DFT results

Task: estimate the LAK with a full core hole on r2SCAN geometries result for an O atom (of a hydroxyl; neighbours Ga at 1.88 Å (which has 4 O), Ga at 1.90 Å (4 O); H at 1.003 Å; 1.0 Å from the defect) at interstitial H (charge +1; as a hydroxyl; nearest metals Ga at 2.4 Å, Ga at 2.5 Å, Zn at 2.8 Å, Zn at 2.8 Å and Ga at 3.0 Å) in amorphous gallium-zinc oxide (1:1 Ga:Zn) (remark: such values missed their lab check; a learned potential made the glass).
Answer: shift of the onset of the O K-edge absorption (relative to the same atom without the defect) 2.70 eV and shift of the centroid of the O K-edge absorption (relative to the same atom without the defect) 1.22 eV

Task: estimate the r2SCAN with half a core hole result for an O atom (neighbours Ga at 1.81 Å (which has 4 O), Zn at 1.94 Å (5 O), Zn at 1.99 Å (3 O); 2.85 Å from the defect) at an O vacancy (charge 0; the missing O was bonded to 1 In, 1 Ga and 1 Zn; nearest metals In at 1.7 Å, Zn at 2.0 Å, Ga at 2.1 Å, Zn at 2.8 Å and Ga at 3.1 Å) in amorphous InGaZnO4 (cooled at 3 K/ps) (remark: such values missed their lab check; a learned potential made the glass; it may ionize in a larger cell).
Answer: shift of the onset of the O K-edge absorption (relative to the same atom without the defect) -0.19 eV and shift of the centroid of the O K-edge absorption (relative to the same atom without the defect) 0.15 eV

Task: estimate the r2SCAN with half a core hole result for an O atom (neighbours Ga at 1.87 Å (which has 4 O), Ga at 1.88 Å (4 O), Zn at 1.93 Å (4 O); 2.53 Å from the defect) at an O vacancy (charge 0; the missing O was bonded to 2 Ga and 1 Zn; nearest metals Ga at 1.6 Å, Ga at 1.6 Å, Zn at 2.3 Å, Ga at 2.9 Å and Ga at 3.2 Å) in amorphous gallium-zinc oxide (5:1 Ga:Zn) (remark: such values missed their lab check; a learned potential made the glass).
Answer: shift of the onset of the O K-edge absorption (relative to the same atom without the defect) 0.04 eV and shift of the centroid of the O K-edge absorption (relative to the same atom without the defect) -0.15 eV

Q: What does r2SCAN with a full core hole give for an O atom (of a hydroxyl; neighbours Zn at 2.05 Å (which has 5 O), Zn at 2.06 Å (4 O), In at 2.37 Å (5 O); H at 0.966 Å; 0.97 Å from the defect) at interstitial H (charge +1; as a hydroxyl; nearest metals Zn at 2.5 Å, Zn at 2.6 Å, In at 2.8 Å, Zn at 2.8 Å and Zn at 2.9 Å) in amorphous InGaZnO_x (In/Ga/Zn molar ratio 1/1/2) (remark: such values missed their lab check; a learned potential made the glass)?
A: The shift of the onset of the O K-edge absorption (relative to the same atom without the defect) is 1.79 eV and the shift of the centroid of the O K-edge absorption (relative to the same atom without the defect) is 0.90 eV.

Task: estimate the LAK with a full core hole on r2SCAN geometries result for an O atom (neighbours Ga at 1.87 Å (which has 5 O), Ga at 1.88 Å (3 O), In at 2.08 Å (5 O); 2.57 Å from the defect) at an O vacancy (charge 0; the missing O was bonded to 1 In and 2 Ga; nearest metals Ga at 1.6 Å, Ga at 1.6 Å, In at 2.9 Å, Ga at 3.1 Å and Zn at 3.1 Å) in amorphous InGaZnO_x (In/Ga/Zn molar ratio 1/2/1) (remark: such values missed their lab check; a learned potential made the glass).
Answer: shift of the onset of the O K-edge absorption (relative to the same atom without the defect) -0.41 eV and shift of the centroid of the O K-edge absorption (relative to the same atom without the defect) -0.05 eV

Task: estimate the r2SCAN with a full core hole result for an O atom (of a hydroxyl; neighbours Ga at 1.87 Å (which has 4 O), In at 2.18 Å (6 O); H at 1.028 Å; 1.03 Å from the defect) at interstitial H (charge +1; as a hydroxyl; nearest metals Ga at 2.3 Å, Zn at 2.5 Å, Ga at 2.7 Å, In at 2.7 Å and Ga at 3.0 Å) in amorphous InGaZnO_x (In/Ga/Zn molar ratio 3/2/1) (remark: such values missed their lab check; a learned potential made the glass).
Answer: shift of the onset of the O K-edge absorption (relative to the same atom without the defect) 1.48 eV and shift of the centroid of the O K-edge absorption (relative to the same atom without the defect) 1.22 eV